At the r²SCAN with spin–orbit coupling level, MgMoO4 (P2/c, No. 13) shows a spin splitting of the valence band of 0.00 meV, a valence-band spin-splitting constant of 0.00 eV Å, a conduction band spin-splitting energy of 0.00 meV and a SOC-induced spin-splitting parameter α (conduction band) of 0.00 eV Å.
At the r²SCAN with spin–orbit coupling level, C12H9ClN2O4S (Cc, No. 9) shows a spin splitting of the valence band of 0.00 meV and a conduction band spin-splitting energy of 0.00 meV.
At the r²SCAN with spin–orbit coupling level, Y2CClF (P3m1, No. 156) shows a spin splitting of the valence band of 0.00 meV and a conduction band spin-splitting energy of 0.00 meV.
At the r²SCAN with spin–orbit coupling level, LaY3Se6 (P21/m) shows a spin splitting of the valence band of 0.00 meV, a valence-band spin-splitting constant of 0.00 eV Å, a conduction band spin-splitting energy of 0.00 meV and a SOC-induced spin-splitting parameter α (conduction band) of 0.00 eV Å.
At the r²SCAN with spin–orbit coupling level, TiPN3 (P-1, No. 2) shows a spin splitting of the valence band of 0.00 meV, a valence-band spin-splitting constant of 0.00 eV Å, a conduction band spin-splitting energy of 0.00 meV and a SOC-induced spin-splitting parameter α (conduction band) of 0.00 eV Å.
At the r²SCAN with spin–orbit coupling level, CsSbPoO6 (Imma, No. 74) shows a spin splitting of the valence band of 0.00 meV, a valence-band spin-splitting constant of 0.00 eV Å, a conduction band spin-splitting energy of 0.00 meV and a SOC-induced spin-splitting parameter α (conduction band) of 0.00 eV Å.
At the r²SCAN with spin–orbit coupling level, BaBi2Nb2O9 (Cmc21) shows a spin splitting of the valence band of 0.00 meV, a conduction band spin-splitting energy of 0.00 meV and a SOC-induced spin-splitting parameter α (conduction band) of 0.14 eV Å.
At the r²SCAN with spin–orbit coupling level, C18H14ClNO3 (P21) shows a spin splitting of the valence band of 0.00 meV and a conduction band spin-splitting energy of 0.00 meV.
According to r²SCAN with spin–orbit coupling, K2In3 (I4/mmm, No. 139) has a spin splitting of the valence band of 0.00 meV, a valence-band spin-splitting constant of 0.00 eV Å, a conduction band spin-splitting energy of 0.00 meV and a SOC-induced spin-splitting parameter α (conduction band) of 0.00 eV Å.
At the r²SCAN with spin–orbit coupling level, C14H18O4 (P21, No. 4) shows a spin splitting of the valence band of 0.00 meV and a conduction band spin-splitting energy of 0.00 meV.
At the r²SCAN with spin–orbit coupling level, BiP3O9 (C2221) shows a spin splitting of the valence band of 4 meV and a conduction band spin-splitting energy of 22 meV.
At the r²SCAN with spin–orbit coupling level, Cs2Na2TiTe4 (C222) shows a spin splitting of the valence band of 6 meV, a valence-band spin-splitting constant of 0.13 eV Å and a conduction band spin-splitting energy of 3 meV.
At the r²SCAN with spin–orbit coupling level, C14H30N8O4Pt (P-1, No. 2) shows a spin splitting of the valence band of 0.00 meV, a valence-band spin-splitting constant of 0.00 eV Å, a conduction band spin-splitting energy of 0.00 meV and a SOC-induced spin-splitting parameter α (conduction band) of 0.00 eV Å.
At the r²SCAN with spin–orbit coupling level, Mg3InGaO6 (R3m, No. 160) shows a spin splitting of the valence band of 0.00 meV and a conduction band spin-splitting energy of 0.00 meV.
According to r²SCAN with spin–orbit coupling, Tl2Pb2Te3 (C2/m, No. 12) has a spin splitting of the valence band of 0.00 meV, a valence-band spin-splitting constant of 0.00 eV Å, a conduction band spin-splitting energy of 0.00 meV and a SOC-induced spin-splitting parameter α (conduction band) of 0.00 eV Å.
At the r²SCAN with spin–orbit coupling level, bowieite (Rh2S3) shows a spin splitting of the valence band of 0.00 meV, a valence-band spin-splitting constant of 0.00 eV Å, a conduction band spin-splitting energy of 0.00 meV and a SOC-induced spin-splitting parameter α (conduction band) of 0.00 eV Å.
According to r²SCAN with spin–orbit coupling, ordered CsSr0.5Ca0.5I3 (Fm-3m, No. 225) has a spin splitting of the valence band of 0.00 meV, a valence-band spin-splitting constant of 0.00 eV Å, a conduction band spin-splitting energy of 0.00 meV and a SOC-induced spin-splitting parameter α (conduction band) of 0.00 eV Å.
According to r²SCAN with spin–orbit coupling, K2ZnSi (Cmcm, No. 63) has a spin splitting of the valence band of 0.00 meV, a valence-band spin-splitting constant of 0.00 eV Å, a conduction band spin-splitting energy of 0.00 meV and a SOC-induced spin-splitting parameter α (conduction band) of 0.00 eV Å.
At the r²SCAN with spin–orbit coupling level, C3H8N4O2 (P21/c) shows a spin splitting of the valence band of 0.00 meV, a valence-band spin-splitting constant of 0.00 eV Å, a conduction band spin-splitting energy of 0.00 meV and a SOC-induced spin-splitting parameter α (conduction band) of 0.00 eV Å.
At the r²SCAN with spin–orbit coupling level, Rb2SrCd2O4 (C2/m, No. 12) shows a spin splitting of the valence band of 0.00 meV, a valence-band spin-splitting constant of 0.00 eV Å, a conduction band spin-splitting energy of 0.00 meV and a SOC-induced spin-splitting parameter α (conduction band) of 0.00 eV Å.
According to r²SCAN with spin–orbit coupling, Li2AlB5O10 (P21/c, No. 14) has a spin splitting of the valence band of 0.00 meV, a valence-band spin-splitting constant of 0.00 eV Å, a conduction band spin-splitting energy of 0.00 meV and a SOC-induced spin-splitting parameter α (conduction band) of 0.00 eV Å.
At the r²SCAN with spin–orbit coupling level, Cs2AgLuCl6 (Fm-3m, No. 225) shows a spin splitting of the valence band of 0.00 meV, a valence-band spin-splitting constant of 0.00 eV Å, a conduction band spin-splitting energy of 0.00 meV and a SOC-induced spin-splitting parameter α (conduction band) of 0.00 eV Å.
According to r²SCAN with spin–orbit coupling, LiMgAlH6 (P321, No. 150) has a spin splitting of the valence band of 0.00 meV and a conduction band spin-splitting energy of 0.00 meV.
At the r²SCAN with spin–orbit coupling level, Sc2Te2S2O13 (P-1, No. 2) shows a spin splitting of the valence band of 0.00 meV, a valence-band spin-splitting constant of 0.00 eV Å, a conduction band spin-splitting energy of 0.00 meV and a SOC-induced spin-splitting parameter α (conduction band) of 0.00 eV Å.
At the r²SCAN with spin–orbit coupling level, Cs2BaNb2O7 (C2/m) shows a spin splitting of the valence band of 0.00 meV, a valence-band spin-splitting constant of 0.00 eV Å, a conduction band spin-splitting energy of 0.00 meV and a SOC-induced spin-splitting parameter α (conduction band) of 0.00 eV Å.
At the r²SCAN with spin–orbit coupling level, Ba3O(CO4) (I4/mcm, No. 140) shows a spin splitting of the valence band of 0.00 meV, a valence-band spin-splitting constant of 0.00 eV Å, a conduction band spin-splitting energy of 0.00 meV and a SOC-induced spin-splitting parameter α (conduction band) of 0.00 eV Å.
At the r²SCAN with spin–orbit coupling level, CsGaBr4 (Pnma, No. 62) shows a spin splitting of the valence band of 0.00 meV, a valence-band spin-splitting constant of 0.00 eV Å, a conduction band spin-splitting energy of 0.00 meV and a SOC-induced spin-splitting parameter α (conduction band) of 0.00 eV Å.
According to r²SCAN with spin–orbit coupling, ordered TlYTe1.5S0.5 (P3m1, No. 156) has a spin splitting of the valence band of 0.00 meV, a valence-band spin-splitting constant of 0.07 eV Å and a conduction band spin-splitting energy of 220 meV.
At the r²SCAN with spin–orbit coupling level, KHf2N3 (Cmcm, No. 63) shows a spin splitting of the valence band of 0.00 meV, a valence-band spin-splitting constant of 0.00 eV Å, a conduction band spin-splitting energy of 0.00 meV and a SOC-induced spin-splitting parameter α (conduction band) of 0.00 eV Å.
At the r²SCAN with spin–orbit coupling level, TlIrBr6 (C2/m, No. 12) shows a spin splitting of the valence band of 0.00 meV, a valence-band spin-splitting constant of 0.00 eV Å, a conduction band spin-splitting energy of 0.00 meV and a SOC-induced spin-splitting parameter α (conduction band) of 0.00 eV Å.
According to r²SCAN with spin–orbit coupling, CaAgScTe3 (Cmcm, No. 63) has a spin splitting of the valence band of 0.00 meV, a valence-band spin-splitting constant of 0.00 eV Å, a conduction band spin-splitting energy of 0.00 meV and a SOC-induced spin-splitting parameter α (conduction band) of 0.00 eV Å.
According to r²SCAN with spin–orbit coupling, C10H12IN3O (P-1, No. 2) has a spin splitting of the valence band of 0.00 meV, a valence-band spin-splitting constant of 0.00 eV Å, a conduction band spin-splitting energy of 0.00 meV and a SOC-induced spin-splitting parameter α (conduction band) of 0.00 eV Å.